| Crystal | System | Method | Remark | Result | lab value |
|---|---|---|---|---|---|
| NiSi(010)/Si(001) interface | - | HSE | an idealized interface; the same calculation in r2SCAN failed its lab check | electron injection barrier at the contact 0.69 eV; barrier height for hole injection from the contact 0.46 eV | - |
| PdS(001) with a TiN(100) overlayer | - | r²SCAN+rVV10 with HSE06 band edges | this method failed a lab check: a barrier's change between two metals on one substrate | barrier height Φ_Bn -0.08 eV; barrier height Φ_Bp 0.96 eV | - |
| crystalline CdPt on amorphous HfO2 | - | r²SCAN | a learned potential made the glass | work function of the separated electrode 4.323 eV; unrelaxed work of separation 1.439 J m-2 | - |
| ZrC/H-terminated diamond(110) Schottky contact | - | r²SCAN | - | interfacial energy γ 0.82 J m-2 | - |
| Nb in Cu | - | r²SCAN | - | dγ_SF/dc -1.696 mJ/m² per at.%; stacking-fault energy γ_SF of the unalloyed metal 51.074 mJ/m²; change in crystal volume due to one solute atom 8.153 Å³ | - |
| amorphous Nd1O1.09N0.27 on GaN | - | r²SCAN | a learned potential made the glass | density ρ of the insulating film 6.409 g/cc; optical dielectric constant of the insulator 4.670 | - |
| PdSn/diamond(110) Schottky contact | - | r²SCAN with HSE06 band edges | this method failed its lab check | barrier height Φ_Bn 4.03 eV; barrier height Φ_Bp 1.27 eV | - |
| rhombohedral BaTiO3(11-20)/HoNiSb(110) junction | - | r²SCAN+rVV10 | - | work of separation (WoS) 1.71 J m-2; minimum distance across the interface d_min 2.01 Å; interface dipole Δ 0.07 eV | - |
| I-42d CdSnP2(100) on F-43m CdS(100), fit 2 | - | r²SCAN+rVV10 with HSE06 band edges | not checked against measurements | valence band offset (film relative to the substrate) 1.31 eV; conduction band offset (film relative to the substrate) 0.40 eV | - |
| F-43m CdS(110) on P42/mnm TiO2(110) | - | r²SCAN+rVV10 with HSE06 band edges | - | valence band offset (film relative to the substrate) 1.96 eV; conduction band offset (film relative to the substrate) 0.69 eV | - |
| bilayer with MoSSe on top of ZrSeS | - | r²SCAN+rVV10 with HSE06 band edges | - | conduction band offset (top layer relative to the bottom layer) 1.184 eV | - |
| interstitial Na at the interface between SiO2 and Si(110), modelled as graded | 1.59 x 10^14 cm^-2 | HSE | energies inside the insulator are largely the cost of charging the slab; an idealized interface; this method failed its lab check | energy change on moving from the main interface site to an interstitial site in the bulk of silicon 2.31 eV; interstitial site energy at the interface, referenced to the main interface site 0.00 eV | - |
| GaAs(100)/Ba3In2O6(001) heterojunction | - | r²SCAN+rVV10 with HSE06 band edges | - | valence band offset (film relative to the substrate) 2.11 eV; conduction band offset (film relative to the substrate) 1.30 eV | - |
| TiW(100) [bcc (100)]/ScN(100) junction | - | r²SCAN+rVV10 | - | minimum distance across the interface d_min 1.97 Å; interface dipole Δ 0.49 eV | - |
| ZnSnAs2(110)/Ge(110) heterojunction | - | HSE | not checked against measurements | valence band offset (film relative to the substrate) -0.46 eV; conduction band offset (film relative to the substrate) -0.51 eV | - |
| Pd/6H-SiC(000-1) Schottky contact | - | r²SCAN with HSE06 band edges | this method failed its lab check | barrier height Φ_Bn 1.00 eV; barrier height Φ_Bp 1.91 eV | Pd on SiC (6H): Schottky barrier for electrons = 1.6 eV (n-type, C-face, I-V) |
| Er_Ti substitutional defect at the Si0.5Ge0.5(001)/C49-TiSi2(010) interface | 1.62 x 10^14 cm^-2 | HSE | a coarse k-mesh; an idealized interface; the same calculation in r2SCAN failed its lab check | change in electron barrier height upon doping -0.06 eV | - |
| Zn(0001)/hexagonal GaN(10-10) junction | - | r²SCAN+rVV10 | - | minimum distance across the interface d_min 1.96 Å; interface dipole Δ -0.12 eV | - |
| Si0.28125Ge0.71875/Si0.59375Ge0.40625 heterostructure on Si(110) | - | HSE06 + SOC | - | conduction band offset (second layer relative to the first layer) -0.026 eV; valence band offset (first layer relative to the second layer) 0.330 eV; calculated band gap E_g of the first layer 0.469 eV; calculated band gap E_g of the second layer 0.772 eV | - |
| Y3Ir on an a-HfO2 substrate | - | r²SCAN with HSE06 band edges | a learned potential made the glass; doubtful | barrier height Φ_Bp 4.583 eV | - |
| P-1 HfZrO4(001) on Fm-3m Rh(100) | - | r²SCAN+rVV10 | this method missed its lab check | out-of-plane static permittivity of the film's bulk crystal 15.5; bulk ε_∞,zz of the film material (z along the film normal) 4.53 | - |
| a-Y0.7Lu0.3O1.5/GaN interface | - | r²SCAN with hybrid band edges | a learned potential made the glass | hole injection barrier 1.10 eV | - |
| TaNi2Ga/GaN(0001) Schottky contact | - | r²SCAN with HSE06 band edges | this method failed its lab check | barrier height Φ_Bn 1.07 eV; barrier height Φ_Bp 2.08 eV | - |
| a-Ta0.8Dy0.2O2.3/4H-SiC interface | - | r²SCAN | a learned potential made the glass | density ρ of the insulating film 7.283 g/cc; optical dielectric constant of the insulator 3.947 | - |
| Si0.21875Ge0.78125/Ge heterostructure on Si0.0625Ge0.9375(001) | - | HSE06 + SOC | - | conduction band offset (second layer relative to the first layer) 0.028 eV; valence band offset (first layer relative to the second layer) -0.163 eV; calculated band gap E_g of the first layer 0.846 eV; calculated band gap E_g of the second layer 0.712 eV | - |
| P41212 SiO2(100) on Im-3m Fe(110) | - | r²SCAN+rVV10 | this method missed its lab check | film's out-of-plane static permittivity 4.11 | - |
| Se(10-10)/La2O2S(01-11) junction | - | r²SCAN+rVV10 | - | work of separation (WoS) 0.38 J m-2; minimum distance across the interface d_min 2.63 Å; interface dipole Δ 0.34 eV | - |
| Mg2Y/GaN(000-1) Schottky contact | - | r²SCAN with HSE06 band edges | this method failed its lab check | barrier height Φ_Bn 3.07 eV; barrier height Φ_Bp 0.08 eV | - |
| Nb3Ga/Ga2AsSb(110) Schottky contact | - | r²SCAN with HSE06 band edges | this method failed its lab check | barrier height Φ_Bn -0.07 eV; barrier height Φ_Bp 0.48 eV | - |
| PtGe/CdZnTe2(001) Schottky contact | - | r²SCAN | - | interfacial energy γ 0.83 J m-2 | - |
| KNbO3/Sr0.5Ca0.5ZrO3 heterostructure on Sr0.5Ca0.5ZrO3(001) | - | a dielectric-dependent hybrid + SOC | - | valence band offset (first layer relative to the second layer) 0.687 eV; calculated band gap E_g of the first layer 2.775 eV; calculated band gap E_g of the second layer 6.002 eV | - |
| F-43m ZnS(110) on P4mm PbTiO3(100) | - | r²SCAN+rVV10 with HSE06 band edges | - | valence band offset (film relative to the substrate) 0.57 eV; conduction band offset (film relative to the substrate) 1.11 eV | - |